Calculated properties

DFT-r2SCAN gives triclinic Zn3CdAs4O14 (#1) (remark: doubtful: the cell and its end members may not have kept one structure) a mixing enthalpy with respect to C2/c Zn2As2O7 and C2/c Cd2As2O7 of 2.939 meV atom⁻¹.